First-principles data

| compound | case | theory | mean distance between bonded copper and selenium atoms [Å] | nearest C–H distance between neighboring molecules [Å] | nearest Se–H distance between neighboring molecules [Å] | minimum intermolecular C–C distance [Å] | nearest Cu–C distance between neighboring molecules [Å] |
|---|---|---|---|---|---|---|---|
| solid Cu2(C5H10NSe2)4 (C5H10NSe2 has SMILES CCN(CC)C(=[Se])[Se-]) | molecular crystal, space group P21/c, 2 formula units per primitive cell | rev-vdW-DF2 | 2.518 | 2.69 | 2.74 | 3.55 | 3.77 |